DFT results

In₆TeO₁₂ in #148, H interstitial defect (Hᵢ); DD-RSH-CAM; transition level above valence band (+1/0) 3.93 eV; transition level below conduction band (+1/0) 0.01 eV
cubic SrTiO₃ in #221, Sr vacancy (V_Sr); HSE06 (remark: The perfect crystal gains by a distortion that a defect or a carrier set off in the larger supercell, so it is probably unstable at 0 K, and these numbers are for the undistorted form); transition level above valence band (+2/+1) 0.55 eV; transition level below conduction band (+2/+1) 2.79 eV; transition level above valence band (+1/-2) 0.56 eV; transition level below conduction band (+1/-2) 2.77 eV